Calculated properties

a collision-limit estimate on r²SCAN-D4//PBE0-D3(BJ) predicts that the gas-phase reaction BCl2(OiPr) → BCl(OiPr) + Cl (remark: not checked against measurements) has a log10 k<sub>∞</sub> (s⁻¹), upper bound, 200 °C of -36.6, a log10 k<sub>∞</sub> (s⁻¹), upper bound, 300 °C of -27.2 and a log10 k<sub>∞</sub> (s⁻¹), upper bound, 400 °C of -20.6.

scalar-relativistic r²SCAN gives an isolated pair of neutral Li and Co atoms (lowest electronic state found, head-on collision, by centre-of-mass energy) (remark: not checked against measurements) a turning-point distance for a collision energy of 300 eV of 0.4157 Å, a turning-point distance for a collision energy of 1000 eV of 0.2599 Å and a turning-point distance for a collision energy of 3000 eV of 0.1512 Å.